Computed values

monoclinic PtPdSn [C2/m] by optB86b-vdW → electronic density of states near the Fermi level (within about 0.2 eV) 0.472 states/eV per atom
tetragonal CaAlLaAg [P4mm] by WC (remark: doubtful) → electronic density of states near the Fermi level (within about 0.2 eV) 0.668 states/eV per atom, avg. Fermi velocity v_F 2.662 10⁵ m/s
trigonal Y₃PBi₂ [P3̄m1] by HSE06 → electronic density of states near the Fermi level (within about 0.2 eV) 0.145 states/eV per atom, G_VRH 41.14 GPa, polycrystalline Young's modulus (Hill) 102.6 GPa, single-crystal elastic constant C11 115.6 GPa, single-crystal elastic constant C12 36.32 GPa, single-crystal elastic constant C13 48.29 GPa
tetragonal La₂AgAl₇ [P4mm] by r2SCAN (remark: doubtful: the average over energy may be far from the value at the Fermi level itself, and can even change the other way) → electronic density of states near the Fermi level (within about 0.2 eV) 0.344 states/eV per atom
trigonal Ni₂AgGa₂ [P3̄m1] by LDA → electronic density of states near the Fermi level (within about 0.2 eV) 0.435 states/eV per atom
tetragonal NbRu₃ [I4/mmm] by PBEsol → electronic density of states near the Fermi level (within about 0.2 eV) 1.044 states/eV per atom, avg. Fermi velocity v_F 4.684 10⁵ m/s, isotropically averaged Drude plasma energy 7.220 eV, basal-plane Drude plasma energy ħω_p 7.144 eV, c-axis Drude plasma frequency 7.371 eV, (ρλ)_avg over directions 5.506 10⁻¹⁶ Ω m²
HfZrIn [P4/nmm] by rev-vdW-DF2 → electronic density of states near the Fermi level (within about 0.2 eV) 0.918 states/eV per atom
Cu3S2 [R32] by TM (remark: doubtful: the average over energy may be far from the value at the Fermi level itself, and can even change the other way) → electronic density of states near the Fermi level (within about 0.2 eV) 0.963 states/eV per atom
tetragonal V₂Ir₃ [I4/mmm] by PBEsol+SOC → electronic density of states near the Fermi level (within about 0.2 eV) 1.480 states/eV per atom
WPt5 [P-62m], +3% uniaxial strain along [1-100], other dimensions held by r²SCAN+SOC → electronic density of states near the Fermi level (within about 0.2 eV) 1.008 states/eV per atom, strain energy 16.19 meV per atom, axial stress under uniaxial loading (tensile positive) 10.64 GPa
tetragonal YMn₂Pb₂ [I4/mmm] by r2SCAN (remark: not the ground state) → electronic density of states near the Fermi level (within about 0.2 eV) 0.361 states/eV per atom, spin polarization around the Fermi energy -25.44 %, largest local spin magnetic moment μ_spin 4.188 μB
monoclinic NbTiGe₂ [P2/m] by optB88-vdW → electronic density of states near the Fermi level (within about 0.2 eV) 0.560 states/eV per atom, avg. Fermi velocity v_F 4.227 10⁵ m/s
trigonal V₂TiSiC₄ [P3m1] by MS-PBEl → electronic density of states near the Fermi level (within about 0.2 eV) 0.446 states/eV per atom
orthorhombic IrRh₂Al₃ [Cmmm] by HSE06 → electronic density of states near the Fermi level (within about 0.2 eV) 0.171 states/eV per atom
tetragonal Hf₂WAu [P4/mmm] by LDA → electronic density of states near the Fermi level (within about 0.2 eV) 0.733 states/eV per atom, avg. Fermi velocity v_F 4.512 10⁵ m/s, G_VRH 60.23 GPa, polycrystalline Young's modulus (Hill) 163.0 GPa, single-crystal elastic constant C11 265.8 GPa, single-crystal elastic constant C12 164.1 GPa
orthorhombic Zr₂CoIr₃In₂ [C222], under biaxial strain of +3% in the (010) plane, other dimensions fixed by r²SCAN+rVV10 → electronic density of states near the Fermi level (within about 0.2 eV) 0.350 states/eV per atom, strain energy 37.85 meV per atom, average in-plane stress (σ_xx + σ_yy)/2 (tensile > 0) 11.28 GPa